Computed values

Compound & Case & Method & Remark & Result \\
\hline
amorphous SiO2 with 4.1 OH per nm² & reaction O-H* + Ru(EtCp)(dmpd) → O-Ru(EtCp)* + Hdmpd (Ru(EtCp)(dmpd) = (2,4-dimethylpentadienyl)(ethylcyclopentadienyl)ruthenium) at a full inhibitor layer of bis(dimethylamino)dimethylsilane (bound by SiMe2(NMe2)2 + H* → SiC4H12N* + C2H7N; 2.1 per nm²), less one molecule per cell,, 1.45 nm² cell, gas at 10 Pa & transition-state theory on r²SCAN+rVV10 & not checked against measurements; from a constrained structure, not a true saddle; one patch of a glass that a learned potential made; the reference layer relaxed to a lower form; the slab has a lower form; with estimated vibrations & log10 of the net rate per site in s⁻¹ at 150 °C, for this reaction in the absence of competing ones -8.5; log10 of the net rate per site in s⁻¹ at 250 °C, for this reaction in the absence of competing ones -6.0; log10 of the net rate per site in s⁻¹ at 350 °C, for this reaction in the absence of competing ones -4.6 \\
wurtzite-structure AlN containing 12.5 at.% beryllium and 12.5 at.% germanium relative to total cations & stress-free, one quasi-random Al36Be6Ge6N48 cell, single domain & DFT (r2SCAN) & not checked against measurements & piezoelectric coefficient e$_{33}$ 1.21 C/m²; piezoelectric coefficient e$_{31}$ -0.47 C/m²; piezoelectric coefficient e$_{15}$ -0.25 C/m²; effective e$_{31}$ of a clamped film -0.79 C/m² \\
GaAs:Te (F-43m, [Te] = 1.4×10²¹ cm⁻³, 6.25% of the As sublattice) & periodic array of neutral dopants, at the undoped r2SCAN lattice, no spin-orbit coupling & DFT (r2SCAN) & not checked against measurements; the sampled k-points may miss some valleys & Fermi energy above the conduction band edge for jellium doping of the pure host to the same electron density 0.868 eV \\
conversion of the ring species cyclo[CH(O)CHCHCHCHCH]* to cyclo[CCH(O)CHCHCHCH]* with release of H* onto Ru(10$\bar{1}$1) & - & rev-vdW-DF2 & - & C–H distance in the transition state, breaking bond 1.66 Å; ν‡ (magnitude of the imaginary frequency, fixed slab) 858 1/cm; net atomic Bader charges summed over the adsorbate in the transition state -1.09 e; ZPE correction to E$_{a}$,fwd -0.18 eV \\
Cu$_{2}$O(100) surface bearing 5.6 bridging OH groups per nm², representing the native oxide of copper & reaction C5H7O2* + H2O → Hacac + OH* at a full inhibitor layer of acetylacetone (enol) (bound by Hacac + OH* → C5H7O2* + H2O; 2.8 per nm²), 1.43 nm² cell & rev-vdW-DF2//r²SCAN+rVV10 & r2SCAN+rVV10 missed its lab check on layers' densities and losses; a higher saddle may lie on the way; the saddle covers only part of the step; the top comes before the co-reactant splits & activation energy from the adsorbed state 0.91 eV; ΔE$_{TS}$ (vs. separated reactants) 0.48 eV \\
Lu in place of Al at the 180° domain wall on (10-10) in wurtzite AlN & the zigzag inversion boundary IDB*, charge 0, one defect per 93 Å² of wall & PBEsol on r²SCAN+rVV10 geometries & not checked against measurements & defect binding energy at the domain wall, where positive values favour binding 0.039 eV; absolute energy difference between the two domains 0.000 eV \\
tetragonal (P42/nmc) ZrO2 with Cr on 6.25% of the cation sites and compensating vacancies on 1.56% of the O sites & stress-free, one quasi-random Zr30Cr2O63 cell & DFT-PBEsol & the same calculation in r2SCAN+rVV10 missed its lab check & total energy difference with respect to the polar Pca2_1 polymorph 23.7 meV per formula unit \\
clean RuAl(110) slab & C atom (in C4F3; bonded to F and 2 C, and to Ru of the surface) of reacted hexafluorobutadiene (split into 3 × F (on Al and Ru) and C4F3 (on Al and Ru)), coverage 1.00 per nm² & PBEsol ΔSCF on r²SCAN+rVV10 geometries & not checked against measurements; other products may be lower & core-level C 1s binding-energy shift (relative to C bonded to 2 C and F in gaseous C4F6, after adding the adsorbate-free surface's work function) -2.86 eV \\